Simulation summary

| crystal | case | method | remark | minimum Hf–O bond length [Å] | max. Hf-O bond distance [Å] |
|---|---|---|---|---|---|
| hydroxylated m-HfO2(-111) with terminal and bridging OH coverages of 2.3 and 2.3 nm⁻² | surface Hf atom (bonded to 7 O; 1.9 Å below the adsorbate-free surface's top heavy atom) beside reacted ClF3 (split into ClF2 (on Hf) and F (on Hf)), adsorption density 0.76 nm⁻² | r2SCAN+rVV10 | other products may be lower | 2.01 | 2.30 |